According to AM05, the (1 1 0) facet of Pb<sub>4</sub>GeTe<sub>5</sub> (I4, tetragonal) (14.2 Å thick film) has a VBM depth below vacuum of 4.4 eV. At the SCAN+rVV10 level, a neutral O interstitial in Hf4ZrSe6Te4 (P3m1) (45-atom cell) shows an electronic DOS in a window of about ±0.4 eV centered on the Fermi energy of 0.178 states/eV per atom. According to RS-DDH, N substituting for O (site 4 of 4) in Sc2TaNbO8 (C2) (1 in 32) has a calculated widest band gap in the vicinity of the Fermi level of 3.049 eV, a calculated occupied-unoccupied gap of 3.049 eV, a M<sub>tot</sub> per cell of 1 μB and a largest atomic spin magnetic moment of 0.648 μB. At the HSE06 level, the (0001) surface of HoH3O3 (P63/m) (3.5 Å film) shows a VBM depth below vacuum of 6.7 eV. At the PBEsol+DMFT level, CaFe<sub>2</sub>Al<sub>3</sub> (Cmcm, orthorhombic) shows a largest screened d-shell local moment in the paramagnetic phase of 1.174 μB and a largest instantaneous d-electron local moment of 2.024 μB. According to HSE06, Va<sub>Li</sub> (q = 0) in K<sub>2</sub>Li<sub>2</sub>HfSe<sub>4</sub> (C2/m, monoclinic) (27-site supercell) has a calculated widest band gap in the vicinity of the Fermi level of 1.744 eV and a calculated occupied-unoccupied gap of 0.000 eV. At the HSE06 level, Cd4Zn2Se5Te (Cm) shows a calculated widest band gap in the vicinity of the Fermi level of 1.562 eV and a calculated occupied-unoccupied gap of 1.562 eV. According to PBEsol, ScNi<sub>4</sub>Au (F-43m, cubic) has an electronic DOS in a window of about ±0.4 eV centered on the Fermi energy of 1.133 states/eV per atom.